- MgCd5S6 in R3, neutral Cd interstitial, 24-atom cell: r2SCAN largest shift of a host atom 1.728 Å
- (110) tetragonal Ir2CoPt surface in P4mm, slab thickness = 3.8 Å: r2SCAN (remark: doubtful: it includes the strain energy of another functional's geometry) surface energy 2.62 J/m2
- (010) monoclinic Mg6InGa5 surface in C2/m, slab thickness = 12.9 Å: LDA (remark: doubtful) density of states within about 0.2 eV of the Fermi level 0.401 states/eV per atom
- Rb2PdI6 in Fm-3m, (111) surface, 12.8 Å film: BLYP surface energy 0.02 J/m2